First-principles data

Task: estimate the r²SCAN result for the neutral V_{O} defect in hexagonal Zr5Ge3O (P6_3/mcm) (36-atom supercell).
Answer: density of states within about 0.4 eV of the Fermi level 0.426 states/eV per atom

Q: What does r²SCAN+SOC give for tetragonal GaBa (I4/mmm)?
A: The density of states within about 0.4 eV of the Fermi level is 0.703 states/eV per atom.

Q: What does GGA-PBEsol give for a neutral Co-on-Zn antisite in CoZnSnO4 (Imma) (28-atom cell)?
A: The density of states within about 0.4 eV of the Fermi level is 0.500 states/eV per atom, the spin polarisation near the Fermi level is -78.39 %, the net spin moment of the cell is 15.02 μB and the largest spin moment on one atom is 2.540 μB.

Q: What does MGGAC give for trigonal Al3Cu2 (P-3m1)?
A: The density of states within about 0.4 eV of the Fermi level is 0.222 states/eV per atom.